DFT results

Compound  Space group  System  Theory  Remark  Defect formation energy [eV]
InGaAl2N4  P-42c  neutral Ga vacancy, 32-atom cell, from the pure elements  r2SCAN meta-GGA  -  7.57
EuSeO₃Cl  Pnma  neutral Se on the Cl site, 24-atom cell, from the pure elements  DFT (PBEsol)  -  2.64
InGeGaTe₃  P3m1  neutral Te self-interstitial, 24-atom cell, from the pure elements  HSE06 hybrid DFT  doubtful: it includes the strain energy of another functional's geometry  3.17
MgPt₂Ni  P4/mmm  neutral Mg vacancy, 32-atom cell, from the pure elements  DFT (PBEsol)  -  3.06
Ca2BiSb  R3m  neutral Ca vacancy (site 2 of 2), 32-atom cell, from the pure elements  HSE06 hybrid DFT  doubtful: it includes the strain energy of another functional's geometry  3.05
Ca₂AgZn₂P₃  P6₃/mmc  neutral P on the Zn site, 48-atom cell, from the pure elements  HSE06 hybrid DFT  doubtful: it includes the strain energy of another functional's geometry  3.02
Y₃RuAu₂  P4/mmm  neutral Au on the Y site (8-fold site), 24-atom cell, from the pure elements  r2SCAN meta-GGA  doubtful  1.26
La₂OS₂  Ibam  neutral La self-interstitial, 30-atom cell, from the pure elements  PBEsol+D3  doubtful: it includes the strain energy of another functional's geometry  1.89
K4H3F  I4/mmm  neutral K vacancy (next to 2 F and 4 H), 32-atom cell, from the pure elements  mBEEF  doubtful: it includes the strain energy of another functional's geometry  3.47
Pd₃TlH  Pm3̄m  neutral H vacancy, 40-atom cell, from the pure elements  r2SCAN meta-GGA  -  0.45
Mg₂AgGeTe₄  I4̄2m  neutral Mg self-interstitial, 32-atom cell, from the pure elements  OFR2  doubtful: it includes the strain energy of another functional's geometry  -1.42
La₂Rh₃GaSi₄  P4̄m2  neutral Rh vacancy (5-fold site), 30-atom cell, from the pure elements  r²SCAN+SOC  doubtful: it includes the strain energy of another functional's geometry  2.41
Cr4AuGaC2  P-6m2  neutral Cr vacancy (site 2 of 2), 32-atom cell, from the pure elements  SevenNet-l3i5 (machine-learned potential)  -  0.98
ordered Rb₀.₂Na₀.₈I  C2/m  neutral Na self-interstitial, 30-atom cell, from the pure elements  r²SCAN+rVV10  doubtful: it includes the strain energy of another functional's geometry  1.99
ScInGaN₃  P3m1  neutral Ga vacancy (site 2 of 2), 36-atom cell, from the pure elements  DFT (PBEsol)  doubtful: the cell isn't fully relaxed  6.57
ordered In₀.₅Sc₀.₅N  Pmc2₁  neutral In on the Sc site, 32-atom cell, from the pure elements  PET-OMat-S (machine-learned potential)  -  3.55
Pt2Ni2GeSi  P4mm  neutral Si vacancy, 24-atom cell, from the pure elements  MACE-MPA-0 (machine-learned potential)  -  2.46
K₂UO₄ (potassium monouranate)  I4/mmm  neutral O vacancy (2-fold site), 35-atom cell, from the pure elements  r2SCAN meta-GGA  -  4.45
Zr4FeCo  I422  neutral Zr vacancy, 24-atom cell, from the pure elements  DFT (PBEsol)  -  2.95
Hf5ZrN6  R32  neutral Zr vacancy, 48-atom cell, from the pure elements  HSE06 hybrid DFT  doubtful: it includes the strain energy of another functional's geometry  3.84
Ge₂BiSb₃Te₈  Cm  neutral Sb self-interstitial, 42-atom cell, from the pure elements  HSE06 hybrid DFT  doubtful: it includes the strain energy of another functional's geometry  2.43
ordered MoS₁.₅Se₀.₅  Pmc2₁  neutral Cu interstitial defect, 24-atom cell, from the pure elements  r2SCAN meta-GGA  doubtful: it includes the strain energy of another functional's geometry  1.27
CrMnRh₆  P6̄m2  neutral B interstitial defect, 24-atom cell, from the pure elements  r2SCAN meta-GGA  -  0.62
ordered Cd₀.₇₅Zn₀.₂₅S₀.₂₅Te₀.₇₅  Amm2  neutral Te vacancy (next to 4 Cd), 32-atom cell, from the pure elements  PET-OMat-S (machine-learned potential)  -  1.57